Calculated properties

- rhombohedral perovskite lanthanum aluminate, -1.5% equibiaxial strain in (0001): r2SCAN meta-GGA static dielectric constant ε_0 25.9; vs measured: unstrained LaAlO3 (rhombohedral perovskite, R-3c): static permittivity = 23 (298 K)